DFT results

C$_{10}$H$_{10}$O$_4$Te$_2$ (space group P-1), 1.5 GPa by r2SCAN+D4+SOC (remark: doubtful: the cell may not be fully relaxed) → CBM effective mass 1.38 m0
BaTiSb2 (space group Cmcm) by OFR2 → cell volume per atom 30.6 A^3/atom
B1 Co2 Fe1 (space group Pnma), +2.4% biaxial strain parallel to (010) by GGA-PBEsol → total magnetic moment per atom 1.13 μ_B/atom
Au1 Pd1 (space group Pm-3m) by r2SCAN+SOC → N(E) within ~0.2 eV of E$_F$ 0.719 states/eV per atom
Au2 Nb3 (space group I4/mmm) by r²SCAN → N(E) within ~0.2 eV of E$_F$ 0.660 states/eV per atom, G$_{VRH}$ 60.44 GPa, Hill-averaged Young's modulus 163.6 GPa, single-crystal elastic constant C11 253.1 GPa, single-crystal elastic constant C12 163.7 GPa, single-crystal elastic constant C13 139.5 GPa
Pt8Sn (space group I4/mmm), -0.8% biaxial strain in the (110) plane by GGA-PBEsol → N(E) within ~0.2 eV of E$_F$ 0.986 states/eV per atom, energy difference ΔE with respect to the unstrained lattice 1.634 meV/atom, mean in-plane normal stress in the tension-positive convention -1.980 GPa
C11H17NO3 (space group P1), at 4 GPa by r2SCAN+D3(BJ) → theoretical VBM–CBM gap 4.59 eV
Al3 Ni2 Y3 Zn1 (space group P-62m) by r²SCAN → N(E) within ~0.2 eV of E$_F$ 0.518 states/eV per atom
Sr2SbI (space group R-3m) by r²SCAN → bulk modulus 24 GPa
Cl5 Li2 Tl1 (space group I4mm) by r²SCAN → median photon energy hν for optical transitions 9.015 eV
Cl6 Ga1 Ru1 (space group R-3) by HSE03 → total magnetic moment per atom 0.12 μ_B/atom
Al2 Lu1 Pt2 (space group P4/nmm) by SevenNet-0 (machine-learned potential) → G$_{VRH}$ 11.31 GPa, Hill-averaged Young's modulus 32.91 GPa, single-crystal elastic constant C11 124.9 GPa, single-crystal elastic constant C12 120.5 GPa, single-crystal elastic constant C13 115.3 GPa, single-crystal elastic constant C33 153.9 GPa